HfTi₃As₂P₂ in P3m1, no. 156; GGA-PBEsol; incompressibility: 142 GPa
Sc₄Mn₄PbSi₃ in I4mm, no. 107; r²SCAN; incompressibility: 82 GPa
Cu₂Sb₃ in R-3c, no. 167; GGA-PBEsol; incompressibility: 84 GPa
Zr₂Si₂TeS in P4mm, no. 99; PET-OMat-S (machine-learned potential); incompressibility: 74 GPa